Relaxed structures from a DFT study of a Si dangling bond (backed by two O and one Si) near the interface of SiO2 on Si(001) (model 2)

They can include metastable forms and reference structures, such as a clean host or a free molecule. Learned potentials proposed many of the starting structures, and made any amorphous part.

A reaction's end (H9NO84Si167), relaxed in HSE06:
261
Lattice="12.1738 0 0 0 12.1738 0 0.0833 -0.0539 29.9199" pbc="T T T"
H 12.098 8.161 0.075
Si 9.049 6.939 0.237
Si 7.029 10.74 0.558
Si 4.108 5.251 0.688
O 7.836 7.919 0.698
Si 0.932 0.401 0.843
O 8.601 5.566 0.959
Si 10.054 3.005 1.116
O 3.897 6.8 1.092
Si 11.146 7.745 1.117
H 3.523 1.222 1.18
Si 0.013 4.094 1.242
O 2.046 11.425 1.173
Si 4.911 1.749 1.252
Si 10.912 11.634 1.29
O 2.991 9.097 1.909
Si 7.313 8.84 1.967
Si 6.154 0.045 2.232
Si 1.132 2.334 2.31
Si 8.738 4.586 2.262
Si 4.744 3.756 2.384
Si 3.548 7.652 2.438
Si 9.926 1.145 2.504
Si 12.049 6.064 2.486
Si 10.994 9.645 2.49
Si 2.517 10.559 2.475
Si 5.591 8.005 3.531
Si 6.741 4.268 3.555
Si 9.032 9.185 3.64
Si 4.36 11.491 3.63
Si 7.934 0.656 3.653
Si 2.96 3.002 3.688
Si 1.797 6.673 3.716
Si 10.275 5.455 3.845
Si 0.64 10.216 3.845
Si 11.653 1.811 3.889
Si 6.136 6.124 4.91
Si 3.685 1.162 4.982
Si 7.314 2.473 5.004
Si 4.944 9.715 5.035
Si 8.497 10.991 5.032
Si 2.396 4.835 5.059
Si 9.641 7.348 5.061
Si 0.054 12.103 5.139
Si 10.979 3.651 5.173
Si 1.228 8.424 5.182
Si 4.297 5.476 6.315
Si 1.903 0.56 6.422
Si 5.492 1.826 6.358
Si 9.119 3.027 6.435
Si 7.861 6.699 6.417
Si 11.506 7.883 6.443
Si 3.109 9.09 6.414
Si 6.712 10.358 6.417
Si 10.343 11.534 6.41
Si 0.625 4.268 6.495
Si 6.103 0.011 7.745
Si 4.891 3.657 7.72
Si 9.747 1.186 7.766
Si 1.262 2.395 7.774
Si 8.51 4.867 7.77
Si 12.15 6.086 7.825
Si 3.688 7.268 7.75
Si 7.286 8.528 7.775
Si 10.947 9.726 7.787
Si 2.491 10.918 7.779
Si 7.929 0.58 9.113
Si 11.597 1.769 9.115
Si 3.08 3.035 9.117
Si 6.699 4.243 9.127
Si 1.842 6.712 9.123
Si 5.473 7.914 9.135
Si 9.116 9.118 9.126
Si 0.631 10.329 9.116
Si 4.301 11.569 9.122
Si 10.326 5.456 9.158
Si 3.681 1.201 10.491
Si 7.297 2.383 10.466
Si 10.954 3.587 10.454
Si 2.456 4.873 10.454
Si 6.115 6.095 10.47
Si 9.735 7.317 10.487
Si 1.238 8.533 10.505
Si 4.882 9.755 10.489
Si 8.535 10.944 10.49
Si 0.036 12.129 10.51
Si 9.13 2.952 11.805
Si 0.612 4.236 11.77
Si 4.293 5.479 11.807
Si 7.92 6.735 11.848
Si 11.555 7.937 11.845
Si 6.705 10.368 11.84
Si 1.878 0.558 11.87
Si 5.496 1.784 11.869
Si 3.059 9.183 11.862
Si 10.374 11.502 11.862
Si 1.263 2.435 13.125
Si 8.519 4.824 13.067
Si 12.13 6.055 13.099
Si 3.716 7.334 13.128
Si 9.723 1.13 13.205
Si 4.914 3.655 13.165
Si 7.36 8.605 13.218
Si 10.988 9.722 13.309
Si 2.457 10.941 13.345
Si 6.046 12.12 13.268
Si 1.821 6.709 14.323
Si 11.613 1.794 14.436
Si 10.285 5.422 14.442
Si 3.093 3.028 14.486
Si 6.762 4.269 14.496
Si 5.53 7.969 14.52
Si 7.887 0.509 14.595
Si 9.145 9.172 14.695
Si 0.612 10.351 14.736
Si 4.29 11.481 14.766
Si 2.548 4.973 15.669
Si 7.423 2.454 15.817
Si 10.989 3.603 15.759
Si 6.377 6.198 15.787
Si 9.42 7.112 15.842
Si 3.681 1.276 15.949
Si 1.172 8.327 15.879
Si 12.166 0.145 15.998
Si 4.889 9.556 16.167
Si 8.494 10.979 16.165
O 7.889 6.649 16.4
Si 0.612 4.505 16.941
Si 4.245 6.013 16.988
Si 11.517 7.309 17.066
Si 10.118 0.275 17.223
Si 5.593 1.994 17.155
Si 9.366 2.613 17.161
Si 3.169 8.169 17.235
Si 1.8 0.928 17.324
O 12.125 5.878 17.581
Si 6.797 9.954 17.623
O 5.325 3.317 18.057
O 6.123 0.848 18.169
H 2.152 11.985 18.234
O 11.42 8.212 18.406
Si 1.463 3.015 18.493
O 9.151 3.41 18.608
Si 4.282 4.39 18.668
O 2.759 8.362 18.819
O 2.901 3.608 18.996
H 4.873 9.142 19.004
Si 6.033 11.669 19.028
O 9.892 10.17 19.214
O 8.959 7.773 19.254
Si 7.396 8.293 19.378
Si 10.488 11.662 19.386
O 6.415 6.973 19.455
Si 10.309 8.643 19.476
O 4.524 11.579 19.624
H 5.178 9.149 19.683
O 0.511 2.932 19.8
O 12.051 11.69 19.856
O 4.881 4.913 20.074
Si 8.925 3.274 20.208
O 7.048 11.793 20.299
Si 2.918 8.286 20.431
O 7.904 2.057 20.47
O 9.643 0.128 20.613
Si 5.427 6.339 20.592
O 2.301 0.062 20.821
O 10.331 2.943 20.92
O 4.13 7.285 20.872
O 11.038 8.613 20.904
N 7.144 9.028 20.893
Si 3.626 11.303 20.934
Si 8.14 0.564 21.015
O 8.264 4.546 20.969
O 1.494 7.837 21.043
O 3.207 9.755 21.02
H 7.305 10.002 21.071
Si 11.905 2.768 21.193
Si 0.727 12.115 21.179
Si 12.21 7.879 21.735
H 7.159 8.469 21.734
O 0.128 1.316 21.77
O 11.692 6.357 21.838
O 6.303 5.99 21.927
O 4.497 11.63 22.246
O 0.135 3.845 22.308
Si 7.35 4.796 22.298
O 0.627 10.982 22.298
H 7.99 0.45 22.468
O 6.614 3.413 22.739
Si 12.002 5.27 22.974
O 0.077 8.635 23.178
O 8.249 5.232 23.58
Si 12.209 10.207 23.564
O 4.994 1.538 23.683
O 1.135 5.782 23.746
Si 4.592 -0.018 23.762
O 10.704 10.753 23.813
O 10.809 5.269 24.044
Si 6.104 2.631 24.065
O 3.153 11.934 24.462
Si 9.407 4.789 24.63
O 5.712 11.373 24.609
O 7.305 1.86 24.846
O 9.513 3.178 24.76
O 8.2 10.619 24.782
O 0.972 10.49 24.86
O 5.431 3.723 25.032
O 3.22 5.242 25.04
O 5.61 6.336 24.966
O 6.324 8.86 24.968
Si 9.713 11.094 25.043
O 9.63 0.535 25.24
Si 1.637 5.409 25.218
Si 6.718 10.377 25.357
Si 8.805 1.912 25.463
Si 4.731 5.084 25.494
Si 2.377 10.985 25.503
O 0.972 3.982 25.644
Si 6.031 7.585 25.898
O 3.299 9.717 25.902
O 9.175 5.471 26.083
O 1.254 6.625 26.218
O 10.296 10.187 26.244
O 2.901 2.445 26.573
Si 1.374 2.912 26.797
O 7.348 7.234 26.762
O 0.44 1.566 26.858
O 4.823 7.893 26.922
O 2.12 11.755 26.895
O 8.747 2.209 27.046
O 6.652 10.538 26.984
O 4.74 5.126 27.108
H 3.616 2.629 27.188
Si 8.259 6.017 27.3
Si 3.716 8.993 27.295
O 12.006 8.511 27.518
Si 1.075 7.435 27.607
Si 11.114 9.88 27.591
Si 0.886 0.232 27.696
O 7.299 4.795 27.778
O 2.41 8.297 27.94
O 11.988 11.215 27.872
O 5.421 2.897 28.104
O 1.162 3.697 28.176
Si 5.764 4.487 28.162
O 5.487 0.275 28.296
O 4.421 10.029 28.333
Si 5.827 10.853 28.372
O 9.284 0.154 28.538
O 9.128 6.58 28.549
Si 8.86 1.715 28.564
O 0.906 6.283 28.75
O 9.995 9.79 28.781
Si 5.847 1.655 29.067
O 1.264 0.727 29.192
O 7.439 1.798 29.319
Si 1.3 4.798 29.325
O 9.848 2.653 29.429
O 5.471 5.114 29.61
Si 9.392 11.091 29.614
O 2.86 4.747 29.804
